Simulation summary

With DFT-HSE06, we obtain for LaCu3B [Pm-3m] (on the lattice of LaRh3B) a calculated electronic band gap of 0.00 eV. With DFT-PBEsol, we obtain for BeTe2Zn [P-4m2] (+0.8% strain applied along the [110] axis) an isotropically averaged refractive index n(λ → ∞) of 2.869. Calculations on VCr3B2 [Fmm2] (+1.6% uniaxial strain along [001]) with DFT-r2SCAN yield a cell parameter a of 4.264 angstrom, a cell length b of 7.312 angstrom, a c of 7.392 angstrom, a theoretical density of 6.587 g/cm³, an average nearest-neighbor distance of 2.180 angstrom and a d_min(B–first shell) of 2.132 angstrom. Calculations on Ni3C [R-3c] (+1% uniaxial strain along [11-20]) with r2SCAN+rVV10 yield a volume per atom of 9.5 Å³/atom. Calculations on ZnSc2Au [Fm-3m] with r2SCAN+SOC yield a formation enthalpy of -0.68 eV/atom. With DFT (LDA), we obtain for Pt2S3Te [P3m1] a calculated electronic band gap of 0.00 eV. Calculations on AuMoZn [P4mm] with DFT-HSE06 yield a frequency of the lowest Γ-point optical mode (negative values denote imaginary frequencies) of 54.75 cm^-1. Calculations on Ge3S2SeSnTe [Pm] with rVV10 yield a highest zone-center phonon frequency of the computed cell of 274.9 cm^-1, a mixing energy relative to SnGe3Se3Te and SnGe3S3Te in the Pm structure of 4.855 meV/atom and a reciprocal of the direction-averaged inverse hole effective mass of 0.713 mₑ. Calculations on AgCl5Li4 [R-3m] with PBEsol+D3 yield a calculated electronic band gap of 3.43 eV. Calculations on SnTi5 [Cmmm] with HISS yield a D(E) averaged from about 0.2 eV below to about 0.2 eV above EF of 0.580 states/eV per atom. Calculations on Ta2P3 [P-6m2] with HSE12s yield a frequency of the lowest Γ-point optical mode (negative values denote imaginary frequencies) of 112.3 cm^-1. Calculations on HgZn5S4Se2 [P3m1] with PET-OMat-S (machine-learned potential) yield a bulk elastic modulus of 60 GPa. With DFT-PBEsol, we obtain for CuLaSr2 [P4mm] an intrinsic resistivity at 300 K of 138.5 uOhm cm. With DFT-r2SCAN, we obtain for Cd3GeN [Pm-3m] a formation enthalpy of 0.50 eV/atom. Calculations on AgBiGa2Te2 [I-4m2] with SevenNet-0 (machine-learned potential) yield a frequency of the lowest Γ-point optical mode (negative values denote imaginary frequencies) of 34.12 cm^-1. With DFT-r2SCAN, we obtain for Hf2Se3TaTe3 [P3m1] ((0001) plane strained biaxially by -4.5%, remaining dimensions unchanged) (remark: doubtful) a D(E) averaged from about 0.2 eV below to about 0.2 eV above EF of 0.407 states/eV per atom.